ScInTe3 (No. 36) by G₀W₀@r2SCAN, with spin-orbit coupling where it matters, averaged at 300 K, over all directions => G₀W₀ mean hole effective mass m_h* 0.497 m_0